Within r²SCAN, an In atom (bonded to 5 O; 3.44 Å from the defect) at an O vacancy holding one H (charge -1; as H on metal; the missing O was bonded to 4 In; nearest metals Ga at 1.7 Å, In at 1.7 Å, In at 1.8 Å, In at 3.2 Å and Zn at 3.6 Å) in amorphous In-Ga-Zn-O (In:Ga:Zn = 4:1:1) (remark: not checked against measurements; a learned potential made the glass; it may ionize in a larger cell; metals trap two of the electrons, and in HSE06 such forms are almost never as stable as charge +1; without the cell's charged background, about 0.2 eV higher per unit of positive charge; with the core hole its sign may differ) is found to have an initial-state In 1s core-level binding energy shift relative to the In average in the defect-free film of 0.13 eV and a ΔE_B(In 1s, initial state) with respect to the same site in the defect-free cell of 0.14 eV.
Sc-doped wurtzite AlN with Sc on 25% of cation sites ((0001) epitaxial film, biaxial strain of -1%, alloy modelled by one Al36Sc12N48 SQS, spatially uniform P reversal passing through hexagonal BN-like layers) was studied in DFT-LDA (remark: not checked against measurements), where its ferroelectric switching barrier equals 311.1 meV per formula unit and its ΔE(reversed − initial), same dopant site occupancy equals 3.6 meV per formula unit.
The metal atom (of those within 4 Å) whose 1s level changes most at interstitial H (charge +1) in amorphous In-Ga-Zn oxide (In:Ga:Zn = 2:3:1) was studied in LAK on r2SCAN geometries (remark: such values missed their lab check; a learned potential made the glass), where its mean absolute ⁷¹Ga NQCC (C_Q) across 5 sites where that atom is Ga equals 18.3 MHz, its minimum magnitude of C_Q(⁷¹Ga) over 5 such Ga sites equals 8.3 MHz, its upper end of the range of unsigned ⁷¹Ga quadrupole couplings C_Q at 5 such gallium sites equals 25.7 MHz and its site-to-site variation (1σ) in the magnitude of the ⁷¹Ga nuclear quadrupole coupling constant C_Q among 5 gallium sites equals 7.5 MHz.
the gas-phase dissociative electron attachment e⁻ + NbOF2 → NbOF + F⁻ was studied in PBE0-D3(BJ)//ωB97X-D3(BJ) (remark: not checked against measurements), where its thermochemical reaction threshold ΔE(0 K) equals 3.00 eV.
Within RPBE//rev-vdW-DF2, the reaction C2* → 2 C* on Sc/Si-terminated ScSi(010) (axes c < a < b) is found to have an energy barrier for the surface reaction from the adsorbed initial state of 2.55 eV.
interstitial Cu in amorphous SrTiO3 (in charge state +2, mean value across supercells) was studied in r²SCAN (remark: not checked against measurements; a learned potential made the glass), where its barrier for 10 Å migration out of its deepest site equals 2.11 eV.
Within DD-PBE0 + transition-state theory with r2SCAN prefactors, oxygen vacancy in amorphous In–Ga–Zn–O (In:Ga:Zn = 1:1:2) (sample #2, 162 atoms) (remark: a learned potential made the glass; not checked against measurements) is found to have a common logarithm of the defect's diffusion coefficient in cm² s⁻¹, charge state +2, 100 °C of -20.0, a common logarithm of the defect's diffusion coefficient in cm² s⁻¹, charge state +2, 200 °C of -15.9, a common logarithm of the defect's diffusion coefficient in cm² s⁻¹, charge state +2, 300 °C of -13.4 and a common logarithm of the defect's diffusion coefficient in cm² s⁻¹, charge state +2, 400 °C of -11.6.
the gas-phase protolysis Rh(cod)Cp + HCOOH → Rh(HCOO)(cod) + CpH (cod: 1,5-cyclooctadiene) was studied in PBE0-D3(BJ)//ωB97X-D3(BJ) (remark: the same calculation in ωB97M-V missed its lab check on activation energies; part of the path wasn't followed, so the barrier may be higher), where its enthalpy of activation at 298 K (singlet pathway, from separated reactants) equals 91.1 kJ mol⁻¹.
A surface Zn atom (bonded to 5 O; 3.0 Å below the adsorbate-free surface's top heavy atom) beside reacted AlEt3 (split into C4H10Al (on O) and C2H5 (on Ga)) on bare a-InGaZnO4 (0.86 nm⁻² coverage) was studied in HSE06 ΔSCF on r2SCAN+rVV10 geometries (remark: its lab check passed, but had no case like this; one small patch, and a learned potential made the glass; other products may be lower), where its Zn 2p3/2 chemical shift referenced to the substrate's own Zn 2p3/2 line equals 0.16 eV.
Within r2SCAN+rVV10, a bilayer of H-MoSTe (Te-Mo-S from the bottom) on MoSe2 sliding from AbA BaB to AbA CbC stacking (stacking listed bottom to top, anions in uppercase, layers strained to a common in-plane lattice constant) (remark: not checked against measurements) is found to have a binding energy between AbA BaB-stacked layers of 22.59 meV Å⁻², an activation energy for sliding away from AbA BaB stacking of 32.98 meV per unit cell, a barrier height per area ΔE/A for sliding out of AbA BaB stacking of 3.444 meV Å⁻², an activation energy for interlayer sliding from AbA CbC stacking of 1.59 meV per unit cell and a maximum interlayer shear stress for sliding out of AbA BaB stacking of 657 MPa.
The reaction Mo(C6H6)(C6H6·H)* + H2 → MoH(C6H6)(C6H6·H)* + H* (with that H on an atom that held the fragment, and then MoC12H14 leaves to the gas) on amorphous SiO2 with 4.1 OH per nm², carrying the product of O-H* + Mo(C6H6)2 → O-Mo(C6H6)(C6H6·H)* (slab cell with a surface area of 1.45 nm²) was studied in ωB97M-V//r2SCAN+rVV10 (remark: not checked against measurements; one patch of a glass that a learned potential made; the precursor's own reaction is doubtful; the slab has a lower form), where its reaction energy from the separated reactants to the adsorbed products equals -0.12 eV, its ΔE, separated reactants → separated products equals 1.25 eV and its desorption energy of the gaseous by-product equals 1.37 eV.
isomerization of the cyclic adsorbate cyclo[C(CHC)CCHCHCH]* to ring-opened CCHCHCHCCHC* on Rh(211) was studied in RPBE//rev-vdW-DF2 (remark: not checked against measurements), where its reaction energy with each species adsorbed separately equals -0.28 eV.
[NbF5(H2O)2] + F⁻ = [NbF6(H2O)]⁻ + H2O in water was studied in ωB97M-V/SMD//B3LYP-D4 with 12 explicit outer waters (remark: this method missed its lab check; the method's mean absolute error on like measurements is 1.8 log units), where its common logarithm of the equilibrium binding constant at 25 °C equals 5.2 and its standard Gibbs energy of reaction (Δ_rG°) at 25 °C equals -29.6 kJ mol⁻¹.
the gas-phase dissociation Ga(OMe)2 → Ga(OMe) + OCH3 was studied in CCSD(T)//ωB97X-D3(BJ) (remark: not checked against measurements), where its BDE at 0 K equals 1.56 eV.
the TiN(100)-supported Nb_3 cluster (bare support) (most favorable lying-down configuration) was studied in r2SCAN+rVV10, where its shortest Nb-Nb distance in the cluster equals 2.44 Å, its shortest adsorbate–N(surface) distance equals 2.05 Å, its net atomic charge summed over the cluster, Bader method equals 0.53 e, its net Hirshfeld spin moment of the cluster equals 1.3 μB and its cluster/support interaction energy with the isolated cluster kept at its adsorbed geometry (positive for attraction) equals 8.00 eV.
A Cl atom (bonded to Al of the surface) of reacted AlCl3 (split into AlCl2 (on Al and F) and Cl (on Al)) on F-covered AlN(0001) (3 F per 4 topmost Al) (1.00 nm⁻² coverage) was studied in r2SCAN+rVV10 (remark: the slab has an unscreened polarization field; other products may be lower), where its d(Cl–Al_surf) equals 2.14 Å and its height h above the top non-H atom of the adsorbate-free slab equals 0.4 Å.
the reaction SiHF3* → SiHF2* + F* on Si-terminated Mo3Si(110) was studied in rev-vdW-DF2, where its d_TS(Si-F), breaking bond equals 2.63 Å, its imaginary frequency of the transition state (magnitude, rigid slab) equals 54 cm⁻¹, its net QTAIM charge on the adsorbate in the transition state equals -1.03 e and its ZPVE correction to the forward barrier height equals -0.04 eV.
An O self-interstitial (O_i) in monoclinic hafnium(IV) oxide (space group #14) (spin-polarized, total moment 1 μB at charge state +1 and 0 μB at charge state 0) was studied in HISS (remark: such values missed their lab check), where its ΔE_rel at q = +1, initial geometry q = 0 equals 1.57 eV and its ΔE_rel at q = 0, initial geometry q = +1 equals 1.93 eV.
Within r²SCAN, one additional Mo atom in an amorphous SiOₓ network with x = 1.5 (in charge state +1, mean value across supercells) (remark: the glass is a bond-switching model; an electronic state is unsure; a saddle is unconfirmed) is found to have a total magnetic moment at the transition state of migration of 4 μB, a nearest-neighbour distance of Mo at the migration saddle point of 2.32 Å and a strain energy of the glass at the transition state of migration of 0.76 eV.
a free-standing (-111) slab of monoclinic (P21/c) Hf0.5Zr0.5O2 with 5 cation layers (Hf/Zr in alternate layers, double-sided adsorption, 4 H2O per side, cell area 44 Å²) was studied in r2SCAN+rVV10 (remark: the same calculation in HSE06 missed its lab check; some molecules are loosely bound and turn easily; sensitive to the arrangement of H; the k-mesh can miss a band edge), where its depth of the bulk valence band maximum below the higher of the two surface vacuum levels equals 5.58 eV and its ionisation energy from the bulk band edge (face with the lower vacuum level) equals 5.55 eV.
An O atom (bonded to 1 In and 3 Zn; 2.73 Å from the defect) at interstitial H (charge -1; as H on metal; nearest metals Zn at 1.7 Å, Zn at 1.7 Å, Zn at 2.9 Å, In at 2.9 Å and Zn at 3.1 Å) in a-InZnO (In:Zn = 1:3) was studied in HSE06 on r2SCAN geometries (remark: such values missed their lab check; a learned potential made the glass; usually not the lowest form at this charge; the sign means little, as η is near 1), where its oxygen-17 quadrupolar coupling C_Q equals -2.46 MHz.
An O atom (bonded to 2 Ga and 1 Zn; to 1 In and 2 Ga without the defect; 3.53 Å from the defect) at interstitial H (charge -1; as a hydroxyl; nearest metals Ga at 2.4 Å, Zn at 2.6 Å, In at 3.0 Å, Ga at 3.1 Å and Zn at 3.3 Å) in amorphous In-Ga-Zn-O (In:Ga:Zn = 1:3:2) was studied in r²SCAN (remark: such values missed their lab check; a learned potential made the glass; metals trap two of the electrons, and in HSE06 such forms are almost never as stable as charge +1; includes a lasting rearrangement of the glass), where its oxygen-17 quadrupolar coupling C_Q equals 5.69 MHz and its quadrupolar asymmetry parameter η_Q equals 0.73.
the electron-induced loss of a singly charged chlorine cation from gas-phase HfCl3(NCO) leaving neutral HfCl2(NCO) and 2 free electrons was studied in PBE0-D3(BJ)//ωB97X-D3(BJ) (remark: not checked against measurements), where its thermochemical reaction threshold ΔE(0 K) equals 18.20 eV.
Vacancy-mediated Pd diffusion in titanium disilicide (TiSi2) (space group #70) (substitutional on the Si site, paired with V_Si, lattice parameters a < b < c) was studied in RPBE on r2SCAN geometries (remark: the same calculation in r2SCAN missed its lab check; an upper bound), where its activation energy of diffusion at a fixed vacancy concentration equals 0.36 eV.